According to GFN1-xTB (tight binding), In2PAs (P-4m2) (+3% uniaxial strain along [100], other dimensions held) has an energy relative to the unstrained structure of 6.718 meV atom⁻¹ and a σ (uniaxial, tension positive) of 2.596 GPa.